| compound | method | Si-O distance to the leaving ligand in the reactant [Å] | total Wiberg-Mayer bond order to the leaving ligand | relaxed force constant of the bond that breaks [N/m] | Bader charge on the leaving ligand in the reactant [e] | electronic dissociation energy to unrelaxed fragments [kJ/mol] |
|---|---|---|---|---|---|---|
| the gas-phase reaction SiMe3(OiPr) → SiMe3 + OiPr | PBE0-D3(BJ) | 1.653 | 0.77 | 441 | -0.83 | 487 |
| gas-phase reaction SiCl3(OSiH3) → SiCl3 + OSiH3 | PBE0-D3(BJ) | 1.598 | 0.80 | 537 | -0.81 | 547 |
| the gas-phase reaction Si(OH)2 → Si(OH) + OH | PBE0-D3(BJ) | 1.663 | 0.91 | 418 | -0.83 | 519 |